DFT results

Sb4Se3Te3, 2D sheet, -1.5% biaxial strain in its plane; DFT-LDA; average electron effective mass 0.12 m_e
Ge3Si3N8 [#6]; GGA-PBE; hole conductivity effective mass (directional harmonic mean) 1.290 m_e
AlIn3B2N6 [#8], on the lattice of Ga3AlB2N6; r2SCAN meta-GGA; average nearest-neighbor distance 1.668 Å; avg. NN distance at the In site (4 neighbors) 2.028 Å
Au2Sr [#191]; PW91; average DOS within approximately ±0.2 eV of the Fermi level 0.318 states/eV per atom; average Fermi velocity 8.168 10⁵ m/s
Ca2In2O5 [Ima2]; MACE-MPA-0+D3(BJ) (machine-learned potential); E_f -2.37 eV per atom
cubic rubidium trifluorocadmate [#221], on the lattice of KCdF3; GGA-PBEsol; lowest optical-branch frequency at the BZ center (negative for an imaginary mode) 59.71 cm-1
Pd8GeSi7 [#8]; GGA-PBEsol; ρ 7.911 g/cm3; average nearest-neighbor distance 2.435 Å; a 12.21 Å; cell length b 6.919 Å; length of lattice vector c 5.567 Å; ∠(a, c) of the conventional cell 90.03 degrees
AlIn2P2As [#156]; PET-OMat-S (machine-learned potential); volume per atom 25.4 A^3/atom
Ge9Si5 [#160]; GGA-PBEsol; average electron effective mass 0.25 m_e
rutile-type magnesium difluoride, -1% biaxial strain in the (001) plane; GW (G₀W₀@PBE); calculated E_gap 11.25 eV; vs observed: unstrained MgF2 (P42/mnm): optical gap = 11.8 eV (single crystal)
titanium orthosilicate [#65]; DFT-LDA; volume per atom 8.9 A^3/atom
BiGaO3 [C2/m], +1.6% uniaxial strain along [001]; PBE+D4; volume per atom 13.7 A^3/atom
BiCuTe2 [#166], at 6 GPa; r2SCAN meta-GGA; average DOS within approximately ±0.2 eV of the Fermi level 0.280 states/eV per atom; average Fermi velocity 7.393 10⁵ m/s
CrZrCN [P4/mmm]; LAK; average DOS within approximately ±0.2 eV of the Fermi level 0.220 states/eV per atom; average Fermi velocity 6.347 10⁵ m/s; DOS spin polarization near EF 36.94 %; largest single-site spin moment (m_max) 2.606 Bohr magnetons
Sn2KNF2 [#187], at 2 GPa; rev-vdW-DF2; volume per atom 17.7 A^3/atom
ZnPbSe2, 2D sheet, +3% biaxial strain in its plane; PBE0@PBE; calculated E_gap 1.87 eV
Sn3VS4Se4 [#164], -3% uniaxial strain along [1-100]; DFT-LDA; net magnetic moment μ 0.09 μB per atom
MgZn3O4 [Amm2], -2.4% biaxial strain in the (010) plane; GGA-PBEsol; volume per atom 12.1 A^3/atom
AlCuTi2 [#123]; GGA-PBE; average DOS within approximately ±0.2 eV of the Fermi level 1.032 states/eV per atom; average Fermi velocity 2.957 10⁵ m/s; DOS spin polarization near EF -12.60 %; largest single-site spin moment (m_max) 0.334 Bohr magnetons; orientationally averaged unscreened plasma frequency 4.498 eV; ωp (basal plane) 5.056 eV
TiHfMgO5 [#38]; GGA-PBEsol (remark: without LO-TO splitting); top zone-centre optical mode 748 cm-1
WTiBi2O8 [#5], -1.2% uniaxial strain along [010]; GGA-PBE; hole conductivity effective mass (directional harmonic mean) 0.709 m_e; strain-induced change in total energy 0.664 meV atom⁻¹; stress along the uniaxial loading direction (positive for tension) -1.067 GPa
tantalum nickel sulfide, 2D sheet; GGA-PBE; a 3.415 Å; cell length b 15.17 Å; average nearest-neighbor distance 2.353 Å; thickness d from the bottommost to the topmost atom 4.133 Å
Zn2STe [P-4m2], -2.25% biaxial strain in the (110) plane; Stillinger-Weber (force field); strain-induced change in total energy 7.964 meV atom⁻¹; average in-plane stress (σxx + σyy)/2 (tensile > 0) -2.385 GPa
Mg3Cd5Te8 [Amm2], Amm2 order with 54% unlike pairs; PET-MAD-S 1.6+D3(BJ) (machine-learned potential); lowest optical-branch frequency at the BZ center (negative for an imaginary mode) 28.49 cm-1
MoTiZrSi6 [#3]; MACE-MPA-0 (machine-learned potential); K0 189 GPa
Ni4HfEr [#164]; GGA-PBE; volume per atom 14.4 A^3/atom
SnSi4C5 [#119], -0.75% biaxial strain in the (100) plane; GGA-PBE; length of lattice vector c 22.52 Å; ρ 4.245 g/cm3; average nearest-neighbor distance 1.924 Å; minimum distance from Sn to its nearest neighbors 2.125 Å; maximum first-shell bond length around tin 2.128 Å; out-of-plane strain normal to (100) 0.267 %
ZrWS4 [#187]; GFN1-xTB (tight binding) (remark: doubtful: it relaxed to a cell whose proportions differ from the given one's by over 8%); lowest optical-branch frequency at the BZ center (negative for an imaginary mode) 23.73 cm-1
Hf2S3Se [P3m1]; MACE-MPA-0+D3(BJ) (machine-learned potential); volume per atom 22.3 A^3/atom
chromium thiobromide, 2D sheet, -1.2% uniaxial strain in its plane, at right angles to a shortest lattice vector; r2SCAN meta-GGA; a 3.539 Å; cell length b 4.695 Å; average nearest-neighbor distance 2.430 Å; thickness d from the bottommost to the topmost atom 5.626 Å; minimum distance from Cr to its nearest neighbors 2.390 Å; maximum first-shell bond length around chromium 2.512 Å
2H-WSSe; SCAN (remark: doubtful: it includes the strain energy of another functional's geometry); energy relative to the ordered P-6m2 structure -5.485 meV atom⁻¹
Hf2BiKO6 [#25], -3% uniaxial strain along [010]; r2SCAN meta-GGA (remark: doubtful); hole conductivity effective mass (directional harmonic mean) 1.715 m_e; strain-induced change in total energy 9.675 meV atom⁻¹